[DFT (r2SCAN)] InGaZnO4 (amorphous, quench rate = 3 K/ps), Ga atom (neighbours O at 1.78, 1.80 and 1.82 Å; nearest metal Ga at 2.55 Å; 1.87 Å from the defect) at an O vacancy (charge +1; the missing O was bonded to 3 Ga; nearest metals Ga at 1.9 Å, Ga at 1.9 Å, Ga at 2.2 Å, Ga at 2.9 Å and Zn at 3.4 Å) (remark: a learned potential made the glass; this form is never the stable one in HSE06): s-channel spin population in the atom's projector augmented-wave sphere = 0.013 electrons, l = 1 projected spin population in the atom's PAW augmentation sphere = 0.058 electrons, d component of the site-projected spin magnetisation (PAW sphere) = 0.029 electrons